Simulation summary

Within PBEsol, the (001) facet of cubic MnS2 (manganese disulfide) in Pa-3, #205 (10.9 Å film) is found to have a work function of 4.98 eV.

A thin (100)-oriented layer of Ta3B2 (about 9 Å thick, with Mo for the outermost Ta) was studied in PBEsol, where its work function equals 4.47 eV.

cubic Ag3Zn(111) in Pm-3m, #221 (9.2 Å film) was studied in PBEsol, where its work function equals 4.67 eV.

Within r²SCAN+rVV10, B1 zirconium nitride(001) (20.5 Å film) is found to have a work function of 2.19 eV. In experiments on ZrN (Fm-3m), the work function is 3.9 eV.

The (11-20) surface of TiAs in P63/mmc (9.0 Å film) was studied in PBE, where its work function equals 4.22 eV.

trigonal FeCo2(0001) in P-3m1, #164 (18.5 Å film) was studied in rSCAN, where its work function equals 5.16 eV.

Within r²SCAN, trigonal Ag2In3(0001) in P-3m1, #164 (17.5 Å film) is found to have a work function of 4.37 eV.

Within PBE, the (110) surface of IrCu in P4/mmm (15.0 Å film) is found to have a work function of 5.21 eV.